DFT results

Compound; Symmetry; Case; Method; Remark; Result
Sc2Rh4Pt2B; I4/mmm; (101) surface, 13.8 Å film; DFT (r2SCAN); -; surface energy 2.20 J/m2
Ga7AlN6P2; P3m1, trigonal; sulfur substituting for phosphorus (next to 1 Al and 3 Ga), 1/8 substitution; DFT (PBEsol); -; density of states within about 0.4 eV of the Fermi level 0.079 states/eV per atom
IrZnGa; P-62m, hexagonal; -; DFT (PBEsol); -; "elastic constant C33 235.4 GPa; elastic constant C44 51.31 GPa; Poisson's ratio (Hill average) 0.368; longitudinal speed of sound in a polycrystal 4.385 km/s; transverse speed of sound in a polycrystal 2.004 km/s; elastic Debye temperature 276.6 K"
Ba3SrAg; Pm-3m, cubic; palladium substituting for silver, 14.3% Pd doping; TM; -; density of states within about 0.4 eV of the Fermi level 1.284 states/eV per atom
LaYZnAl; F-43m; -; r2SCAN+SOC; -; density of states within about 0.4 eV of the Fermi level 0.684 states/eV per atom
SrCaCd2P3; Cm, monoclinic; -; B1WC; -; computed band gap 1.24 eV
Mo3RuIrPt; Amm2, orthorhombic; neutral ruthenium vacancy (site 2 of 2), supercell size: 36 atoms; DFT (r2SCAN); -; density of states within about 0.4 eV of the Fermi level 0.841 states/eV per atom
AgZnGaSe3; Cm, monoclinic; (010) slab, t_film = 8.0 Å; N12-SX; doubtful: this k-mesh is coarse for a metal; ionization potential 6.04 eV
Cs3ZnH5; I4/mcm, tetragonal; mercury substituting for zinc, 1/4 substitution; DFT (r2SCAN); -; "lattice constant a 8.287 Å; lattice constant c 12.32 Å; mean distance from the doped site to its 4 nearest neighbours 1.801 Å; change in volume per atom 1.879 %"
CaLaZn; I4mm; -; DFT (r2SCAN); -; "lattice constant a 3.662 Å; lattice constant c 13.70 Å"
La2Pd4As3Te; P-4m2, tetragonal; neutral antisite arsenic on the palladium sublattice (site 3 of 3), supercell size: 30 atoms; DFT (PBEsol); -; density of states within about 0.4 eV of the Fermi level 0.464 states/eV per atom
FeCoNi3; Cm, monoclinic; -; WC; doubtful: it includes the strain energy of another functional's geometry; energy of mixing from Fe2Ni3 and Co2Ni3 in the C2/m structure -11.37 meV/atom
LiRaFeF6; P312; -; DFT (PBEsol); without LO-TO splitting; highest zone-center phonon 505 cm-1
cubic ZrV2O7; Pa-3, cubic; titanium substituting for zirconium, 1/4 substitution; r2SCAN+rVV10; -; substitution energy 1.37 eV
Na2H4NiSe2O10; P-1, triclinic; chlorine substituting for oxygen (site 4 of 5), 1/20 substitution; DFT (r2SCAN); -; substitution energy 1.67 eV
MgSc2B6; P6/mmm; (10-10) surface, 9.3 Å film; hybrid DFT (HSE06); -; computed band gap 0.00 eV